Simulation summary

crystal; symmetry; system; theory; result
Li4Mg2Mn2Sc3AlO12; C2; compare: mixture; BEEF-vdW against the same mixture relaxed again; reaction energy for formation from competing phases with the BEEF-vdW functional 41 meV per atom
RbSc2Hf5N8; P63/mmc; -; r²SCAN; total magnetic moment per atom 0.0 μB/atom